Computed values

At the RPBE level, Na6MgS4 [P63mc] (compare: mixture) shows a RPBE band gap of 2.55 eV.